BaP8 (space group P-1), (001) face, P termination above P and BaP; r2SCAN; shift of the outer P atoms toward the vacuum, relative to the slab midplane: 0.01 Å
NiCo3Si8 (space group Pm-3m), point defect V(Si)^{0}, Si-rich regime; r2SCAN; energy of formation: 2.39 eV
Ba2Si5N8 (space group Pmn21), point defect Si(i); r²SCAN with HSE06 band edges (remark: further charges may be stable); ZPL (e⁻ capture at q = +4): 2.28 eV; relaxation energy for electron capture in charge state +4: 0.83 eV; average phonon energy for electron capture in charge state +4: 65 meV; lower-bound Huang-Rhys factor for capture of an electron by the defect with charge +4: 12.8; classical ΔEb for nonradiative electron capture at charge +4: 0.63 eV; peak emission energy Eem for electron capture at charge +4 (if radiative): 1.45 eV
Zr2PdSb3 (space group P-4m2), (001) surface, ending in Sb over Zr; r2SCAN; surface energy: 0.77 J/m2
beta-MoMgO4 (space group C2/m), point defect N(O), crystallographic site 4i, (x, y, z) = (0.14, 0, 0.04); r²SCAN with HSE06 band edges; ZPL (e⁻ capture at q = 0): 3.22 eV; relaxation energy for electron capture in charge state 0: 1.02 eV; average phonon energy for electron capture in charge state 0: 72 meV; lower-bound Huang-Rhys factor for capture of an electron by the defect with charge 0: 14.1; classical ΔEb for nonradiative electron capture at charge 0: 1.19 eV; peak emission energy Eem for electron capture at charge 0 (if radiative): 2.20 eV
Cu2CdGeS4 (space group I-42m), (001) surface, ending in half a plane of Cu over 2 S, from the bulk band edges; r2SCAN; E_vac − E_VBM: 4.96 eV
monoclinic ZrO2 (space group P21/c), C(O)-Ge(Zr) complex; PBE0 (remark: some electrons of C_O–Ge_Zr(-4) may be the host's own); ε(−2/−4) − Ev: 5.23 eV
PbAg2O2 (space group C2/c), (31-2) face, half a plane of Ag termination above O; r2SCAN; tensile surface stress τ averaged over in-plane directions: 0.1 N/m
Ga7InN8 (space group Cm), (001) face, Ga2N termination above N, from the bulk band edges; r2SCAN; E_vac − E_VBM: 6.03 eV
Sn4Rh6B (space group P63/mmc), (0001) face, half a plane of Sn termination above 3 Rh; r2SCAN; tensile surface stress τ averaged over in-plane directions: 1.1 N/m
hexagonal Rb3Sb (space group P63/mmc), Sn on Sb's site, in the growth that favours it most; r²SCAN+rVV10 with HSE06 band edges; ΔHf (EF = E_VBM + Eg/2): 0.47 eV
As2P (space group C2/m); r²SCAN+rVV10; vertical distance between the top and bottom atoms of a layer: 3.05 Å; stacking period per layer in the parent crystal: 6.00 Å; nearest atom-pair distance across the interlayer gap: 3.50 Å
Y2Te3 (space group R-3m), Y vacancy; r²SCAN+rVV10 with HSE06 band edges (remark: further charges may be stable); number of unpaired electrons (q = +1): 0.00; number of unpaired electrons (q = -2): 1; number of unpaired electrons (q = -3): 0.00
M-TaHoO4, point defect H(i), growth conditions giving the lowest defect formation energy; r²SCAN with HSE06 band edges; ΔEf(q = +1) with the Fermi energy at the VBM: -1.92 eV; ΔEf(q = -1) with the Fermi energy at the VBM: 6.15 eV
Ni3La2 (space group Cmce), (001) face, half a plane of Ni termination above La; r2SCAN; WF: 2.59 eV
m-HfO2, Nb(Hf)-V(Hf) complex; PBE0 (remark: Nb_Hf–v_Hf(-4) may not be converged; Nb_Hf–v_Hf can rearrange into a lower defect); ε(−3/−4) − Ev: 5.20 eV